Calculations on a (100)-oriented film of Hf4Ru3Ir (film thickness ~11 Å, {110}-oriented with respect to the parent cubic axes, Fe in place of the outermost Ru) with r2SCAN meta-GGA yield a density of states within about 0.2 eV of the Fermi energy of 0.350 states/eV per atom, a spin polarization near EF of -19.15 % and a maximum spin magnetic moment on a single atom of 2.523 Bohr magnetons.
With DFT (PBEsol), we obtain for Nowotny–Juza lithium zinc arsenide(110) (12.5 Å thick film) an E_surf of 0.59 J m⁻².
Calculations on substitutional N on the O site (N_O) in SrAgO2 [P4/mmm] (1 of 16 replaced) with HSE06 hybrid DFT (remark: doubtful: it includes the strain energy of another functional's geometry) yield an energy of substitution of 4.86 eV.
Calculations on RuAgO4(010) [P-1] (9.6 Å thick film) with HSE06 hybrid DFT (remark: doubtful: it includes the strain energy of another functional's geometry) yield an E_surf of 0.18 J m⁻².
Calculations on Ni3InSnSe2 [R-3m] with PBEsol+DMFT yield a largest long-lived d-shell local moment in the paramagnetic state of 0.068 Bohr magnetons and a highest instantaneous on-site magnetic moment of the d electrons of 0.981 Bohr magnetons.
With HSEsol, we obtain for the (100) surface of MgSO4 [I-4] (13.1 Å film) a calculated Eg (direct) of 6.658 eV.
With r2SCAN meta-GGA, we obtain for Zr2VCo2Cu [C2/m] a ΔHf of -0.14 eV/atom.
Calculations on a neutral N interstitial defect (N_i) in AgSb3 [R-3m] (52-atom supercell) with HISS yield a density of states within about 0.4 eV of the Fermi energy of 0.394 states/eV per atom.